Computed values

Q: What does r²SCAN+rVV10 give for IrSbSe₄ in P2₁/m, no. 11?
A: The volume is 25.9 Å^3/atom.